{"formula": "free-standing GeO2 in the rutile structure (P42/mnm, (110) slab, thickness = 6 cation layers)", "case": "unpassivated slab, 2×1 in-plane supercell, 2 Sc in place of Ge and 1 missing O per 36 Å², dopants in the second cation plane", "xc": "r2SCAN+rVV10", "remark": "not checked against measurements", "solution energy (taking up bixbyite Sc2O3 and giving off rutile GeO2) [eV per Sc]": 1.347, "doping-induced shift of the dopant-side vacuum level relative to the far-side vacuum level [eV]": -2.15}